{"formula": "amorphous InGaZnO4 (a-InGaZnO4)", "case": "O atom (bonded to 1 Ga and 3 Zn; 2.91 Å from the defect) at interstitial H (charge -1; as a hydroxyl; nearest metals Zn at 2.2 Å, Ga at 2.2 Å, Ga at 2.6 Å, Zn at 2.8 Å and In at 3.1 Å)", "xc": "DFT-r2SCAN", "remark": "such values missed their lab check; a learned potential made the glass; metals trap two of the electrons, and in HSE06 such forms are almost never as stable as charge +1; includes a lasting rearrangement of the glass", "¹⁷O C_Q [MHz]": -1.91, "asymmetry parameter η of the electric field gradient tensor": 0.55}